DFT results

- Ta4ZrCN4 (space group R3m), 7.5 GPa: DFT (PBE) volume 11 Å3/atom